First-principles data

[PBEsol on rescaled r2SCAN geometries] RuSi (Pm-3m), fluorine trapped by the ruthenium vacancy (remark: not checked against measurements): log₁₀ c_v for 50% F trapping at 100 °C (c_v in vacancies per host atom) = -43.3, log₁₀ c_v for 50% F trapping at 400 °C (c_v in vacancies per host atom) = -24.7, log₁₀ c_v for 50% F trapping at 800 °C (c_v in vacancies per host atom) = -16.0
[RPBE on rescaled r2SCAN geometries] CuAl2 (I4/mcm), F trapped at a vacancy of Al (remark: not checked against measurements): log₁₀ c_v for 50% F trapping at 100 °C (c_v in vacancies per host atom) = -9.4, log₁₀ c_v for 50% F trapping at 400 °C (c_v in vacancies per host atom) = -5.6, log₁₀ c_v for 50% F trapping at 800 °C (c_v in vacancies per host atom) = -3.8
[PBEsol on rescaled r2SCAN geometries] TaC (Fm-3m), fluorine trapped by the carbon vacancy (remark: not checked against measurements): log₁₀ c_v for 50% F trapping at 100 °C (c_v in vacancies per host atom) = -62.3, log₁₀ c_v for 50% F trapping at 400 °C (c_v in vacancies per host atom) = -34.4, log₁₀ c_v for 50% F trapping at 800 °C (c_v in vacancies per host atom) = -21.4
[PBEsol on rescaled r2SCAN geometries] Ni3Si (Pm-3m), F trapped at a vacancy of Ni (remark: not checked against measurements): log₁₀ c_v for 50% F trapping at 100 °C (c_v in vacancies per host atom) = -33.2, log₁₀ c_v for 50% F trapping at 400 °C (c_v in vacancies per host atom) = -18.9, log₁₀ c_v for 50% F trapping at 800 °C (c_v in vacancies per host atom) = -12.3